Simulation summary

crystal; space group; case; theory; remark; result
GaAl₄P₄As; Imm2, orthorhombic; -; SevenNet-0 (machine-learned potential); -; incompressibility 83 GPa
Ru2Co3; Immm; -; r2SCAN+rVV10; -; "DOS near E_F (about ±0.2 eV) 0.844 states/eV per atom; spin polarization near E_F -41.54 %; highest spin magnetic moment among all atomic sites 1.996 Bohr magnetons"
HfZrTaNbSn2; C2; -; optPBE-vdW; -; "DOS near E_F (about ±0.4 eV) 0.611 states/eV per atom; energy of mixing ΔE_mix (reference states: HfZrNb₂Sn₂ and HfZrTa₂Sn₂, both in space group I4mm) -0.201 meV per atom"
BiSbSTe2; Cm; sheet, 2 layers; rSCAN; doubtful; valence band maximum below the vacuum level 4.64 eV
VPt₁₂Pd₃; P4/mmm, tetragonal; -; DFT (r2SCAN); -; enthalpy of formation -0.17 eV/atom
ScAl₂N₃; Cm, monoclinic; -; DFT (PBEsol); -; "a 11.62 Å; cell parameter along the b axis 3.241 Å; lattice parameter c 7.606 Å"
Sc₃BiTe₂(001) surface; I4/mmm, tetragonal; film thickness 8.8 Å; hybrid DFT (HSE06); doubtful: it includes the strain energy of another functional's geometry; surface energy per unit area 0.38 J/m2
SnSi₅C₆; P-4m2, tetragonal; point defect V_Sn×, relative to the pure elements, supercell of 48 atoms; DFT (LDA); doubtful: it includes the strain energy of another functional's geometry; defect formation energy 4.94 eV